According to ωB97M-V//ωB97X-D3(BJ), gaseous Mo(SiH3O)(OH)Cl2 (remark: the singlet is spin-contaminated, so the true gap may be twice this) has an energy of the singlet relative to the triplet of 34.5 kJ/mol.
At the ωB97M-V//PBE0-D3(BJ) level, gaseous Ru(hfac)2 (hfac: hexafluoroacetylacetonato) shows an energy of the singlet relative to the triplet of 49.0 kJ/mol.
According to ωB97M-V//ωB97X-D3(BJ), gaseous Mo(OHCH2O)(OH)F2 (remark: the singlet is spin-contaminated, so the true gap may be twice this) has an energy of the singlet relative to the triplet of 34.3 kJ/mol.
At the ωB97M-V//PBE0-D3(BJ) level, gaseous Mo(OiPr)4 (remark: a ground state's spin is unsure) shows an energy of the singlet relative to the triplet of 7.9 kJ/mol.
According to PW6B95-D3(BJ)//ωB97X-D3(BJ), gaseous MoHI3 (remark: the singlet is spin-contaminated, so the true gap may be twice this) has an energy of the singlet relative to the triplet of 33.8 kJ/mol.
At the PW6B95-D3(BJ)//ωB97X-D3(BJ) level, gaseous Ni(tmeda)(CH3O)Cl (tmeda: tetramethylethylenediamine) shows an energy of the singlet relative to the triplet of 27.4 kJ/mol.
According to PBE0-D3(BJ)//ωB97X-D3(BJ), gaseous Co(NH2)(CO)2 (remark: the singlet is spin-contaminated, so the true gap may be twice this; a ground state's spin is unsure) has an energy of the singlet relative to the triplet of 19.1 kJ/mol.
According to ωB97M(2)//PBE0-D3(BJ), gaseous PdCp2 (remark: a ground state's spin is unsure) has an energy of the singlet relative to the triplet of -7.7 kJ/mol.
According to r2SCAN-D4//ωB97X-D3(BJ), gaseous Mo(CH3O)(OH)Br2 (remark: the singlet is spin-contaminated, so the true gap may be twice this) has an energy of the singlet relative to the triplet of 40.6 kJ/mol.
According to ωB97M-V//ωB97X-V, gaseous Ru(PhEt) (PhEt: ethylbenzene) (remark: the singlet is spin-contaminated, so the true gap may be twice this) has an energy of the singlet relative to the triplet of 33.5 kJ/mol.
According to PBE0-D3(BJ)//ωB97X-D3(BJ), gaseous RhCl(CO) (remark: the singlet is spin-contaminated, so the true gap may be twice this) has an energy of the singlet relative to the triplet of 21.6 kJ/mol.
According to PBE0-D3(BJ)//ωB97X-D3(BJ), gaseous Ni(HCOO)Cp (remark: the singlet is spin-contaminated, so the true gap may be twice this) has an energy of the singlet relative to the triplet of 28.2 kJ/mol.
According to r2SCAN-D4//ωB97X-D3(BJ), gaseous Co(CH3O)(CO)2 (remark: the singlet is spin-contaminated, so the true gap may be twice this) has an energy of the singlet relative to the triplet of 15.3 kJ/mol.
According to PW6B95-D3(BJ)//ωB97X-D3(BJ), gaseous WCp2 (remark: the singlet is spin-contaminated, so the true gap may be twice this; strong spin-orbit coupling is left out) has an energy of the singlet relative to the triplet of 16.2 kJ/mol.
At the PW6B95-D3(BJ)//ωB97X-D3(BJ) level, gaseous Ni(NH2NH)Cl (remark: a ground state's spin is unsure) shows an energy of the singlet relative to the triplet of 3.4 kJ/mol.
According to r2SCAN-D4//ωB97X-D3(BJ), gaseous MoBr3Cl (remark: the singlet is spin-contaminated, so the true gap may be twice this) has an energy of the singlet relative to the triplet of 41.7 kJ/mol.
According to PW6B95-D3(BJ)//ωB97X-D3(BJ), gaseous W(OH)2Cl2 (remark: strong spin-orbit coupling is left out) has an energy of the singlet relative to the triplet of 23.8 kJ/mol.
At the PW6B95-D3(BJ)//ωB97X-D3(BJ) level, gaseous Mo(NH2O)(OH)Cl2 (remark: the singlet is spin-contaminated, so the true gap may be twice this) shows an energy of the singlet relative to the triplet of 32.3 kJ/mol.
At the r2SCAN-D4//ωB97X-D3(BJ) level, gaseous RhO(acac)(CO) (acac: acetylacetonate) (remark: the singlet is spin-contaminated, so the true gap may be twice this) shows an energy of the singlet relative to the triplet of 31.4 kJ/mol.
At the PBE0-D3(BJ)//ωB97X-D3(BJ) level, gaseous MoBr3I (remark: the singlet is spin-contaminated, so the true gap may be twice this) shows an energy of the singlet relative to the triplet of 34.2 kJ/mol.
At the ωB97M-V//ωB97X-D3(BJ) level, gaseous WOCl2 (remark: the singlet is spin-contaminated, so the true gap may be twice this; strong spin-orbit coupling is left out) shows an energy of the singlet relative to the triplet of 9.3 kJ/mol.
At the PBE0-D3(BJ)//ωB97X-D3(BJ) level, gaseous Mo(CH3N(CH3)NH)Cl3 (remark: the singlet is spin-contaminated, so the true gap may be twice this) shows an energy of the singlet relative to the triplet of 35.4 kJ/mol.
According to r2SCAN-D4//PBE0-D3(BJ), gaseous CoCp(CO)(NH3) (remark: a ground state's spin is unsure) has an energy of the singlet relative to the triplet of -16.7 kJ/mol.
At the r2SCAN-D4//ωB97X-D3(BJ) level, gaseous WH2(SiH3)Cp (remark: a ground state's spin is unsure; strong spin-orbit coupling is left out) shows an energy of the singlet relative to the triplet of 11.0 kJ/mol.
According to r2SCAN-D4//ωB97X-D3(BJ), gaseous Mo(OH)2Br2 (remark: the singlet is spin-contaminated, so the true gap may be twice this) has an energy of the singlet relative to the triplet of 41.9 kJ/mol.